DFT-PBEsol run on BaMgAsH (space group P3m1) finished: stiffness matrix element C13 = 24.20 GPa, stiffness matrix element C33 = 36.01 GPa, stiffness matrix element C44 = 36.73 GPa, VRH Poisson's ratio = 0.213, longitudinal wave speed c_L in a polycrystal = 4.122 km/s, polycrystalline shear wave velocity = 2.488 km/s
rVV10 run on rhombohedral Sb4S3SeTe2 (space group R3m) finished: stiffness matrix element C13 = 24.40 GPa, stiffness matrix element C33 = 45.29 GPa, stiffness matrix element C44 = 24.02 GPa, VRH Poisson's ratio = 0.267
DFT-PBEsol run on CrNi5 (space group P4/mmm) finished: stiffness matrix element C13 = 193.9 GPa, stiffness matrix element C33 = 337.5 GPa, stiffness matrix element C44 = 155.7 GPa, max. atomic spin moment m_s = 0.658 Bohr magnetons, VRH Poisson's ratio = 0.302, longitudinal wave speed c_L in a polycrystal = 6.515 km/s
DFT-PBEsol run on rhombohedral InAl3As2Sb2 (space group R3m) finished: stiffness matrix element C13 = 31.90 GPa, stiffness matrix element C33 = 111.0 GPa, stiffness matrix element C44 = 26.65 GPa, VRH Poisson's ratio = 0.277, theoretical Vickers hardness (H_v, empirical model) = 4.560 GPa, longitudinal wave speed c_L in a polycrystal = 4.671 km/s
DFT-PBEsol run on trigonal intermetallic Co4Pd3 (space group P3m1) finished: stiffness matrix element C13 = 135.7 GPa, stiffness matrix element C33 = 379.4 GPa, stiffness matrix element C44 = 69.93 GPa, max. atomic spin moment m_s = 1.975 Bohr magnetons, VRH Poisson's ratio = 0.321
DFT-PBEsol run on tetragonal barium lutetium oxide Ba3Lu2O6 (space group I4/mmm) finished: stiffness matrix element C13 = 61.53 GPa, stiffness matrix element C33 = 147.3 GPa, stiffness matrix element C44 = 38.56 GPa, VRH Poisson's ratio = 0.315, longitudinal wave speed c_L in a polycrystal = 4.537 km/s, polycrystalline shear wave velocity = 2.360 km/s
optB88-vdW run on tetragonal calcium tin sulfide CaSn2S3 (space group I4/mmm) finished: stiffness matrix element C13 = 17.53 GPa, stiffness matrix element C33 = 132.8 GPa, stiffness matrix element C44 = 20.00 GPa, VRH Poisson's ratio = 0.257, longitudinal wave speed c_L in a polycrystal = 4.929 km/s, polycrystalline shear wave velocity = 2.820 km/s
DFT-PBEsol run on BaScIrO6 (space group P312) finished: stiffness matrix element C13 = 55.77 GPa, stiffness matrix element C33 = 92.82 GPa, stiffness matrix element C44 = 31.73 GPa, max. atomic spin moment m_s = 0.817 Bohr magnetons, VRH Poisson's ratio = 0.338, longitudinal wave speed c_L in a polycrystal = 4.699 km/s
DFT-PBEsol run on trigonal potassium sodium copper telluride KNaCu2Te2 (space group P-3m1) finished: stiffness matrix element C13 = 13.01 GPa, stiffness matrix element C33 = 31.64 GPa, stiffness matrix element C44 = 13.05 GPa, VRH Poisson's ratio = 0.251, longitudinal wave speed c_L in a polycrystal = 3.587 km/s, polycrystalline shear wave velocity = 2.067 km/s
DFT-PBEsol run on rhombohedral intermetallic SrMgPdAg (space group R3m) finished: stiffness matrix element C13 = 22.94 GPa, stiffness matrix element C33 = 57.16 GPa, stiffness matrix element C44 = 19.11 GPa, VRH Poisson's ratio = 0.274, longitudinal wave speed c_L in a polycrystal = 3.631 km/s, polycrystalline shear wave velocity = 2.027 km/s
DFT-PBEsol run on BaRh2Zn (space group R3m) finished: stiffness matrix element C13 = 15.39 GPa, stiffness matrix element C33 = 112.6 GPa, stiffness matrix element C44 = 6.60 GPa, VRH Poisson's ratio = 0.347
DFT-PBEsol run on hexagonal magnesium cadmium zinc sulfide MgCdZnS3 (space group P63mc) finished: stiffness matrix element C13 = 43.80 GPa, stiffness matrix element C33 = 108.5 GPa, stiffness matrix element C44 = 17.83 GPa, VRH Poisson's ratio = 0.350, longitudinal wave speed c_L in a polycrystal = 4.967 km/s, polycrystalline shear wave velocity = 2.384 km/s